Calculated properties

We ran G0W0@ωB97X-D3(BJ)//ωB97X-D3(BJ) on gaseous SiF3(iPr-amd) (name: (N,N'-diisopropylacetamidinato)trifluorosilane) (remark: not checked against measurements) and found that its binding energy of occupied level 26 (counted from the highest, with levels of like energy grouped) is 20.8 eV, its binding energy of occupied level 27 (counted from the highest, with levels of like energy grouped) is 22.6 eV, its binding energy of occupied level 28 (counted from the highest, with levels of like energy grouped) is 24.0 eV, its binding energy of occupied level 29 (counted from the highest, with levels of like energy grouped) is 24.6 eV, its binding energy of occupied level 30 (counted from the highest, with levels of like energy grouped) is 25.6 eV and its binding energy of occupied level 31 (counted from the highest, with levels of like energy grouped) is 27.6 eV.
We ran G0W0@ωB97X-D3(BJ)//ωB97X-D3(BJ) on gaseous Zn(acac)2 (name: bis(acetylacetonato)zinc) (remark: not checked against measurements) and found that its binding energy of occupied level 26 (counted from the highest, with levels of like energy grouped) is 23.9 eV, its binding energy of occupied level 27 (counted from the highest, with levels of like energy grouped) is 24.6 eV and its binding energy of occupied level 28 (counted from the highest, with levels of like energy grouped) is 31.4 eV.
We ran G0W0@ωB97X-D3(BJ)//ωB97X-D3(BJ) on gaseous AlMe2(hfac) (name: (hexafluoroacetylacetonato)dimethylaluminium) (remark: not checked against measurements) and found that its binding energy of occupied level 26 (counted from the highest, with levels of like energy grouped) is 33.7 eV and its binding energy of occupied level 27 (counted from the highest, with levels of like energy grouped) is 38.8 eV.